1. superlattice built from repeated rutile TiO₂/SnO₂ (100) bilayers, repeating sequence of 7 then 1 cation planes, unstressed cell: r2SCAN+rVV10 (remark: not checked against measurements; the rutile cell can't hold a distortion that may lower it) total energy minus that of 0.875 rutile TiO₂ and 0.125 rutile SnO₂ combined 29.0 meV per formula unit